Simulation summary

| Formula | Case | Theory | Remark | Shift of the vacuum level by the adsorbate (relative to the adsorbate-free surface) [eV] |
|---|---|---|---|---|
| (101) surface of α-cristobalite SiO<sub>2</sub> bearing 2.4 trimethylsiloxy and 2.4 OH groups per square nanometer | reacted tBuCOOH (turned into C6H13O2 (with CH3 from the slab, on Si)), adsorbate coverage of 0.61 per nm² | r2SCAN on r2SCAN+rVV10 geometries | one of several forms of this termination; other products may be lower | -0.28 |